[ωB97M-V//ωB97X-D3(BJ)] reaction intermediate of PtCl2(CO)2(g) + Si2H6(g) → Pt(SiH3)Cl(CO)2(g) + SiH3Cl(g), multiplicity 1, with Pt–Cl (breaking) and Pt–Si (forming) as its only reacting bonds (remark: not checked against measurements): ΔH(298 K) relative to separated reactants = -38.1 kJ/mol
[ωB97M-V//ωB97X-D3(BJ)] entrance-channel complex of the gas-phase RhCl(CO)2 + Si2H6 → Rh(SiH3)(CO)2 + SiH3Cl silylation, in the singlet electronic state (remark: not checked against measurements): ΔH(298 K) relative to separated reactants = -92.0 kJ/mol
[ωB97M-V//ωB97X-D3(BJ)] reactant complex of the gas-phase reaction Si(CH3)3(N(CH3)2) + Si(OH)2(OSiH3)2 → Si(CH3)3(OSi(OH)(OSiH3)2) + HN(CH3)2, singlet; second reactant: a molecular model of a geminal silanol; surface modeled: silica (remark: not checked against measurements): ΔH(298 K) relative to separated reactants = -48.7 kJ/mol
[PW6B95-D3(BJ)//ωB97X-D3(BJ)] gas-phase RuF5 + AlCl3 ligand-exchange product complex before dissociation into RuClF4 and AlCl2F, 2S + 1 = 4 (remark: not checked against measurements; spin-contaminated): ΔH(298 K) relative to separated reactants = -270.0 kJ/mol
[r²SCAN-D4//ωB97X-D3(BJ)] product complex of the gas-phase silylation Ir(Me-amd)(CO)2 + SiH4 → Ir(SiH3)(CO)2 + HMe-amd, singlet; HMe-amd: N,N'-dimethylacetamidine, Me-amd: N,N'-dimethylacetamidinate (remark: not checked against measurements): ΔH(298 K) relative to separated reactants = -60.4 kJ/mol
[r²SCAN-D4//ωB97X-D3(BJ)] intermediate structure in the gas-phase conversion of PtCl2(CO) and H2 into PtH2Cl2(CO) by oxidative addition, S = 0, new bonds formed and old bonds not yet broken (remark: not checked against measurements): ΔH(298 K) relative to separated reactants = -65.5 kJ/mol
[ωB97M-V//ωB97X-D3(BJ)] the reactant complex of the gas-phase ligand exchange Nb(CH3)3Cl2 + BH3 → NbH(CH3)3Cl + BH2Cl, singlet (remark: not checked against measurements): ΔH(298 K) relative to separated reactants = -133.0 kJ/mol
[PBE0-D3(BJ)//ωB97X-D3(BJ)] initial complex formed between AlCl3 and N2H4 in the gas phase before protolytic cleavage to Al(NH2NH)Cl2 and HCl, in the singlet electronic state (remark: not checked against measurements): ΔH(298 K) relative to separated reactants = -166.0 kJ/mol
[PW6B95-D3(BJ)//ωB97X-D3(BJ)] reactant adduct of the vapor-phase abstraction step IrCl3 + CH3 → IrCl2 + CH3Cl, 2S + 1 = 4 (remark: not checked against measurements; strong spin-orbit coupling is left out): ΔH(298 K) relative to separated reactants = -176.6 kJ/mol
[ωB97M-V//ωB97X-D3(BJ)] prereactive complex in the gas-phase abstraction reaction of H atoms with Zn(C2H5)2 forming Zn(CH3CH)(C2H5) and H2, doublet spin state (remark: not checked against measurements): ΔH(298 K) relative to separated reactants = -70.1 kJ/mol
[PBE0-D3(BJ)//ωB97X-D3(BJ)] reactant complex of the gas-phase ligand exchange SiH(N(CH3)2)3 + Al(CH3)3 → Si(CH3)(N(CH3)2)3 + AlH(CH3)2, in the singlet electronic state (remark: not checked against measurements): ΔH(298 K) relative to separated reactants = -78.3 kJ/mol
[PBE0-D3(BJ)//ωB97X-D3(BJ)] gas-phase IrCl3 + Zn(C2H5)2 ligand-exchange product complex before dissociation into Ir(C2H5)Cl2 and Zn(C2H5)Cl, spin triplet (remark: not checked against measurements; strong spin-orbit coupling is left out): ΔH(298 K) relative to separated reactants = -255.8 kJ/mol
[PBE0-D3(BJ)//ωB97X-D3(BJ)] reactant adduct of the vapor-phase abstraction step PtCl2(CO)2 + SiCl3 → PtCl(CO)2 + SiCl4, doublet spin state (remark: not checked against measurements; strong spin-orbit coupling is left out): ΔH(298 K) relative to separated reactants = -66.9 kJ/mol
[r²SCAN-D4//ωB97X-D3(BJ)] intermediate in the gas-phase ligand metathesis TaF5 + Al(CH3)2Cl → TaClF4 + Al(CH3)2F, S = 0, new bonds formed and old bonds not yet broken (remark: not checked against measurements): ΔH(298 K) relative to separated reactants = -127.5 kJ/mol
[PBE0-D3(BJ)//ωB97X-D3(BJ)] gas-phase InCl3 + Zn(C2H5)2 ligand-exchange product complex before dissociation into In(C2H5)Cl2 and Zn(C2H5)Cl, in the singlet electronic state (remark: not checked against measurements): ΔH(298 K) relative to separated reactants = -173.1 kJ/mol
[PW6B95-D3(BJ)//ωB97X-D3(BJ)] gas-phase BCl3 + AlI3 ligand-exchange product complex before dissociation into BCl2I and AlClI2, in the singlet electronic state (remark: not checked against measurements): ΔH(298 K) relative to separated reactants = -18.8 kJ/mol
[PW6B95-D3(BJ)//ωB97X-D3(BJ)] reactant complex of the gas-phase abstraction Ni(acac)2 + CH3 → Ni(CH3C(O)CHC(CH2)O)(acac) + CH4, quartet; acac: acetylacetonate (remark: not checked against measurements; a ground state's spin is unsure): ΔH(298 K) relative to separated reactants = -7.8 kJ/mol
[PBE0-D3(BJ)//ωB97X-D3(BJ)] initial complex formed between WOF4 and CH3OH in the gas phase before protolytic cleavage to WO(CH3O)F3 and HF, in the singlet electronic state (remark: not checked against measurements): ΔH(298 K) relative to separated reactants = -79.9 kJ/mol
[ωB97M-V//ωB97X-D3(BJ)] reactant adduct of the vapor-phase abstraction step TaCl5 + CH3 → TaCl4 + CH3Cl, doublet spin state (remark: not checked against measurements; strong spin-orbit coupling is left out): ΔH(298 K) relative to separated reactants = -22.5 kJ/mol
[ωB97M-V//ωB97X-D3(BJ)] reactant complex (RC) for the ligand-exchange reaction MoO2Cl2 + Al(CH3)3 → MoO2(CH3)Cl + Al(CH3)2Cl in the gas phase, in the singlet electronic state (remark: not checked against measurements): ΔH(298 K) relative to separated reactants = -38.0 kJ/mol
[r²SCAN-D4//ωB97X-D3(BJ)] entrance-channel complex of the gas-phase Mo(CO)5 + CH3OH → MoH(CH3O)(CO)5 oxidative addition, in the singlet electronic state (remark: not checked against measurements): ΔH(298 K) relative to separated reactants = -92.0 kJ/mol
[r²SCAN-D4//ωB97X-D3(BJ)] intermediate of the gas-phase oxidative addition RhCp(CO) + CH4 → RhH(CH3)Cp(CO), S = 0, new bonds formed and old bonds not yet broken (remark: not checked against measurements): ΔH(298 K) relative to separated reactants = -53.1 kJ/mol
[r²SCAN-D4//ωB97X-D3(BJ)] the reactant complex of the gas-phase protolysis Ir(acac)(cod) + HCl → Ir(cod)Cl + Hacac, singlet; Hacac: acetylacetone (enol), acac: acetylacetonate, cod: 1,5-cyclooctadiene (remark: not checked against measurements): ΔH(298 K) relative to separated reactants = -46.0 kJ/mol
[r²SCAN-D4//ωB97X-D3(BJ)] the product complex of the gas-phase ligand exchange Ru(C2H5)Cp(CO)2 + AlH3 → RuHCp(CO)2 + AlH2(C2H5), singlet (remark: not checked against measurements): ΔH(298 K) relative to separated reactants = -115.3 kJ/mol